Simulation summary

Formula & System & Functional & Remark & Equilibrium charge state for E$_{F}$ = E$_{VBM}$ of a-InGaZnO$_{4}$ [e] & Equilibrium defect charge in the n-type limit, E$_{F}$ = E$_{C}$ of amorphous InGaZnO$_{4}$ [e] \\
\hline
nitrogen substituting for oxygen near the interface of amorphous SiO$_{2}$ on amorphous InGaZnO$_{4}$ & distance from interface 1 into the amorphous InGaZnO$_{4}$: 6.5 Å & HISS & one site in one model; shallow levels aren't counted; includes a wider rearrangement of the stack; a lower state of another sort isn't counted; a more oxidized form may be more stable & 5 & -1 \\